Simulation summary

Rh in Fm-3m, freestanding (111) thin film (t = 1.1 nm), thickness of 5 atomic planes | RPBE on rescaled r²SCAN geometries (remark: functionals differ widely on its moments) | largest atomic magnetic moment 0.00 μB
WSi2 in I4/mmm, freestanding (110) thin film (t = 0.23 nm), thickness of 1 atomic plane | RPBE on rescaled r²SCAN geometries | largest atomic magnetic moment 1.44 μB | lowest atomic magnetic moment (negative if opposed to the largest) -0.04 μB | net sum of the atomic magnetic moments (per 3-atom cell) 1.36 μB
Cu in Fm-3m, cleavage fracture on a (111) plane decorated with Ru_Cu substitutional defects, 1 Ru per 4 primitive in-plane unit cells (planar density 4.52 × 10¹⁴ cm⁻²), electrically neutral cell, fracture plane between layers initially 2.06 Å apart | r2SCAN | largest atomic magnetic moment (at a rigid opening of 0.65 Å) 0.89 μB | largest atomic magnetic moment (at a rigid opening of 0.9 Å) 1.03 μB | largest atomic magnetic moment (at a rigid opening of 1.4 Å) 1.12 μB | largest atomic magnetic moment (at a rigid opening of 2.2 Å) 1.13 μB | largest atomic magnetic moment (rigidly separated, far apart) 1.10 μB
Ru in P6_3/mmc, freestanding nanowire (growth direction [10-10], diameter 0.86 nm), periodic cell containing 20 atoms | PBEsol on rescaled r²SCAN geometries (remark: functionals differ widely on its moments) | largest atomic magnetic moment 0.35 μB | lowest atomic magnetic moment (negative if opposed to the largest) 0.02 μB | net sum of the atomic magnetic moments (per 20-atom cell) 2.60 μB
CoSi in P213, free-standing 0.66 nm thick (100) film, 12 atomic layers, both faces Co/Si-terminated and cut 1.32 Å above the next Co/Si layer | r2SCAN (remark: magnetic here, unlike the bulk, perhaps spuriously; functionals differ widely on its moments) | largest atomic magnetic moment 1.31 μB | lowest atomic magnetic moment (negative if opposed to the largest) -0.03 μB | net sum of the atomic magnetic moments (per 12-atom cell) 5.20 μB
NbAs in I4_1md, freestanding (001) thin film (t = 1.77 nm), asymmetric slab of 12 atomic layers, ordered H adlayer (8.3 atoms/nm²) on the Nb-terminated top surface | r2SCAN (remark: magnetic here, unlike the bulk, perhaps spuriously; functionals differ widely on its moments) | largest atomic magnetic moment 0.43 μB | lowest atomic magnetic moment (negative if opposed to the largest) -0.03 μB | net sum of the atomic magnetic moments (per 13-atom cell) 0.49 μB
TiN in Fm-3m, freestanding (111) thin film (t = 0.61 nm), 5 atomic layers, symmetric Ti termination | r2SCAN (remark: magnetic here, unlike the bulk, perhaps spuriously) | largest atomic magnetic moment 0.82 μB | lowest atomic magnetic moment (negative if opposed to the largest) -0.17 μB | net sum of the atomic magnetic moments (per 5-atom cell) 1.47 μB
TaP in I41md, free-standing 1.16 nm thick (100) film, 7 atomic layers | r2SCAN (remark: magnetic here, unlike the bulk, perhaps spuriously) | largest atomic magnetic moment 0.26 μB | lowest atomic magnetic moment (negative if opposed to the largest) -0.06 μB | net sum of the atomic magnetic moments (per 28-atom cell) 0.47 μB
Co in Fm-3m, free-standing 2.2 nm thick (111) film, 11 atomic layers | RPBE on rescaled PBEsol geometries | largest atomic magnetic moment 1.76 μB | lowest atomic magnetic moment (negative if opposed to the largest) 1.69 μB | net sum of the atomic magnetic moments (per 11-atom cell) 18.81 μB
Mo3Si in Pm-3n, freestanding nanowire (growth direction [100], diameter 0.55 nm), wire stoichiometry Mo6Si2, 8 atoms in the 1D unit cell | r2SCAN (remark: magnetic here, unlike the bulk, perhaps spuriously) | largest atomic magnetic moment 0.83 μB | lowest atomic magnetic moment (negative if opposed to the largest) -0.21 μB | net sum of the atomic magnetic moments (per 8-atom cell) 1.44 μB
MoSi2 in I4/mmm, freestanding nanowire (growth direction [110], diameter 0.82 nm), wire stoichiometry Mo6Si12, 18 atoms in the 1D unit cell | RPBE on rescaled r²SCAN geometries (remark: functionals differ widely on its moments; its moments gain little, and may vanish with more k-points) | largest atomic magnetic moment 0.00 μB
TiAl in P4/mmm, freestanding nanowire (growth direction [110], diameter 0.76 nm), indices of the four-atom cell, 8 atoms per repeat, as Al4Ti4 | r2SCAN (remark: magnetic here, unlike the bulk, perhaps spuriously) | largest atomic magnetic moment 1.29 μB | lowest atomic magnetic moment (negative if opposed to the largest) -0.04 μB | net sum of the atomic magnetic moments (per 8-atom cell) 4.45 μB
Os in P6_3/mmc, freestanding nanowire (growth direction [0001], diameter 0.73 nm), periodic cell containing 13 atoms | r2SCAN (remark: magnetic here, unlike the bulk, perhaps spuriously; functionals differ widely on its moments; a lower magnetic state may have been missed) | largest atomic magnetic moment 0.86 μB | lowest atomic magnetic moment (negative if opposed to the largest) 0.07 μB | net sum of the atomic magnetic moments (per 13-atom cell) 5.60 μB
VSi2 in P6222, free-standing 0.63 nm thick (0001) film, 3 atomic layers | PBEsol on rescaled r²SCAN geometries | largest atomic magnetic moment 1.09 μB | lowest atomic magnetic moment (negative if opposed to the largest) -0.01 μB | net sum of the atomic magnetic moments (per 9-atom cell) 2.38 μB
RuAl in Pm-3m, freestanding (110) thin film (t = 1.05 nm), 5 atomic layers thick, top surface covered by an ordered nitrogen overlayer at 7.9 atoms nm⁻² | r2SCAN (remark: magnetic here, unlike the bulk, perhaps spuriously; functionals differ widely on its moments) | largest atomic magnetic moment 0.44 μB | lowest atomic magnetic moment (negative if opposed to the largest) -0.02 μB | net sum of the atomic magnetic moments (per 11-atom cell) 0.74 μB
Ir in Fm-3m, freestanding nanowire (growth direction [100], diameter 0.84 nm), periodic cell containing 15 atoms | PBEsol on rescaled r²SCAN geometries (remark: the relaxation wasn't fully converged; functionals differ widely on its moments) | largest atomic magnetic moment 0.00 μB
ZrN in Fm-3m, freestanding (110) thin film (t = 0.65 nm), thickness of 4 atomic planes | r2SCAN (remark: magnetic here, unlike the bulk, perhaps spuriously; functionals differ widely on its moments) | largest atomic magnetic moment 0.31 μB | lowest atomic magnetic moment (negative if opposed to the largest) -0.01 μB | net sum of the atomic magnetic moments (per 8-atom cell) 0.62 μB
Nb in Im-3m, free-standing 0.65 nm diameter [100] nanowire, 6 atoms per repeat | PBEsol on rescaled r²SCAN geometries (remark: functionals differ widely on its moments; its moments gain little, and may vanish with more k-points) | largest atomic magnetic moment 0.00 μB
Mo in Im-3m, freestanding (100) thin film (t = 0.16 nm), thickness of 1 atomic plane | r2SCAN (remark: the relaxation wasn't fully converged; magnetic here, unlike the bulk, perhaps spuriously) | largest atomic magnetic moment 3.61 μB | net sum of the atomic magnetic moments (per 1-atom cell) 3.61 μB
CoAl in Pm-3m, freestanding (110) thin film (t = 0.4 nm), thickness of 2 atomic planes | RPBE on rescaled PBEsol geometries (remark: functionals differ widely on its moments) | largest atomic magnetic moment 0.72 μB | lowest atomic magnetic moment (negative if opposed to the largest) -0.02 μB | net sum of the atomic magnetic moments (per 4-atom cell) 1.40 μB
AlN in P6_3mc, cleavage fracture on a (10-10) plane decorated with Mg_Al substitutional defects, wurtzite phase, Mg areal density 1.62 nm⁻², i.e. 1 per 4 in-plane primitive cells, no net charge, cleavage between atomic layers separated by 1.79 Å, mixed Al/N termination on each side | r2SCAN | largest atomic magnetic moment (rigidly separated, far apart) 0.55 μB
TiSi in Pnma, freestanding nanowire (growth direction [001], diameter 0.55 nm), wire stoichiometry Ti4Si4, 8 atoms in the 1D unit cell | RPBE on rescaled r²SCAN geometries | largest atomic magnetic moment 0.69 μB | lowest atomic magnetic moment (negative if opposed to the largest) -0.04 μB | net sum of the atomic magnetic moments (per 8-atom cell) 1.65 μB
TiSi2 in Fddd, freestanding nanowire (growth direction [010], diameter 0.44 nm), crystal axes a, b, c in increasing length, each repeating unit containing 9 atoms as Ti3Si6 | RPBE on rescaled r²SCAN geometries (remark: partly reconstructed from the ideal cut) | largest atomic magnetic moment 0.43 μB | lowest atomic magnetic moment (negative if opposed to the largest) -0.43 μB | net sum of the atomic magnetic moments (per 9-atom cell) 0.00 μB
MoP in P-6m2, free-standing 0.92 nm diameter [10-10] nanowire, 26 atoms per repeat, as Mo13P13 | r2SCAN (remark: magnetic here, unlike the bulk, perhaps spuriously; functionals differ widely on its moments) | largest atomic magnetic moment 0.96 μB | lowest atomic magnetic moment (negative if opposed to the largest) -0.96 μB | net sum of the atomic magnetic moments (per 26-atom cell) 0.00 μB